DFT results

r²SCAN gives Nb$_\text{i}$ diffusion in Ti$_{2}$AlC (space group #194) (remark: not checked against measurements) a barrier to migration parallel to the (001) plane of 0.37 eV, a dissolution energy of Nb at the rate-limiting saddle point (reference: bulk niobium) of 2.56 eV, a true interstitial energy above the ground-state configuration on a host lattice site of 0.16 eV and a direct interstitial hopping barrier (no intermediate substitutional configuration) of 0.91 eV. RPBE on r2SCAN geometries gives Ir migration by the interstitial mechanism in TaC (space group Fm-3m) (remark: not checked against measurements) an E$_{m}$ (3D) of 1.85 eV, a dissolution energy of Ir at the rate-limiting saddle point (reference: bulk iridium) of 10.72 eV, a true interstitial energy above the ground-state configuration on a host lattice site of 0.35 eV and a direct interstitial hopping barrier (no intermediate substitutional configuration) of 1.50 eV. RPBE on r2SCAN geometries predicts that Zn$_\text{i}$ diffusion in titanium monosilicide (space group #62) (cell edges ordered b < c < a) (remark: not checked against measurements) has an activation energy for migration in the [010] direction of 1.91 eV, an E$_{m}$ (3D) of 2.29 eV and a dissolution energy of Zn at the rate-limiting saddle point (reference: bulk zinc) of 5.63 eV. RPBE predicts that diffusion of the pair of substitutional Co and a vacancy on Al sites in bulk CsCl-type IrAl (remark: not checked against measurements; its electronic state is unsure) has a migration energy of 2.58 eV.